compound; space group; system; theory; remark; calculated band-gap energy [eV]; observed
Ta5Rh4Pd; P4/mmm; -; HSE; -; 0.0; -
(11-20)-oriented rhombohedral Hg4ZnSe2Te3 surface; #160; 6.6 Å slab; HSE; -; 1.6; -
(100)-oriented orthorhombic CsYbI3 surface; #62; 8.6 Å slab; HSE12; 4f levels left out; 4.9; -
monoclinic TiSn2TaS8; #10; -; optPBE-vdW; -; 0.0; -
(010)-oriented monoclinic Sc2InN3 surface; #15; 9.6 Å slab; HSE; -; 1.5; -
orthorhombic Ag3Pd3Sn2; #25; -; r²SCAN; -; 0.0; -
(11-20)-oriented trigonal TiNbNi2Zn2 surface; #164; 8.5 Å slab; HSE12; -; 0.0; -
Li2IrSi3; P63/mmc; (10-10) surface, 8.6 Å film; HSE; -; 0.0; bulk Li2IrSi3 (phase not stated): band gap = 0 eV (a metal, no gap)
(010)-oriented monoclinic Co2Pt4CuAl surface; #8; 5.4 Å slab; r²SCAN; -; 0.0; -
monoclinic FeCo4Ni2; #8; -; DFT-LDA; -; 0.0; -
(100)-oriented tetragonal K2PtH4 surface; #136; 11.1 Å slab; HSE; -; 4.1; -
hexagonal Nb3Pd2Al3; #189; -; HSE12s; -; 0.0; -
(001)-oriented monoclinic ZrTaO4 surface; #14; 10.5 Å slab; HSE; -; 1.0; -
(010)-oriented orthorhombic Co2PtNi3 surface; #38; 6.4 Å slab; HSE; -; 0.0; -
V2Pd3; I4/mmm; (110) surface, 3.8 Å film; r²SCAN; -; 0.0; -
monoclinic In2B2PAs3; #8; -; HSE; -; 0.4; -